Computed values

1. tetragonal ScCo$_{2}$BSi (I4mm, #107): DFT-LDA formation energy -0.8 eV/atom